DFT results

HfO₂ (space group Pca2₁, no. 29), Ta(Hf)–Al(Hf) pair, charge +1, spin 1/2, about C1 symmetry, nucleus: Ta with 7 O at 1.93 to 2.26 Å, part of the defect, 4.19 Å from the atom with the most spin | HSE06 (remark: transition-metal guests' couplings missed their lab check; the PAW potential made test molecules' isotropic parts too large; the electron may be partly the host's own; the isotropic part lacks core polarization; in a test radical the isotropic part was over 25% off the all-electron value) | tantalum-181 hyperfine A-tensor principal value closest to zero -0.33 MHz | intermediate-magnitude principal value of the ¹⁸¹Ta hyperfine coupling tensor -0.52 MHz | largest-magnitude principal value of A(¹⁸¹Ta) 0.53 MHz
baddeleyite (ZrO₂), Ta(Zr)–Si(Zr) pair, charge 0, spin 1/2, about C1 symmetry, nucleus: Ta with 7 O at 1.95 to 2.27 Å, part of the defect, 3.74 Å from the atom with the most spin | HSE06 (remark: transition-metal guests' couplings missed their lab check; this charge is never the stable one; the PAW potential made test molecules' isotropic parts too large; the isotropic part lacks core polarization; in a test radical the isotropic part was over 25% off the all-electron value) | tantalum-181 hyperfine A-tensor principal value closest to zero -6.70 MHz | intermediate-magnitude principal value of the ¹⁸¹Ta hyperfine coupling tensor -8.39 MHz | largest-magnitude principal value of A(¹⁸¹Ta) -10.6 MHz